First-principles data

SrNi₂In₂ [C2/m, No. 12] / DFT (r2SCAN) / volume per atom 21.4 Å^3/atom
Ge₃Si₂C [I4̄m2, No. 119] / DFT (PBEsol) / volume per atom 17.9 Å^3/atom
Zn₂Al₃ [P3̄m1, No. 164] / DFT (r2SCAN) / volume per atom 15.5 Å^3/atom
VTaC₂ [C2/m, No. 12] / PET-MAD-S 1.6 (machine-learned potential) / volume per atom 10.1 Å^3/atom
Ca₂PdPtIn₁₂ [I4/mmm, No. 139] / DFT (PBEsol) / volume per atom 24.8 Å^3/atom
B5As3Sb2 [C2] / r2SCAN+D3(BJ) / volume per atom 15.1 Å^3/atom
Ni₅Cu [P4/mmm, No. 123] / MEAM (force field) / volume per atom 11.1 Å^3/atom
MgLi₂SiSTe₃ [Cm, No. 8] / PET-OMAD-S+D3(BJ) (machine-learned potential) / volume per atom 25.4 Å^3/atom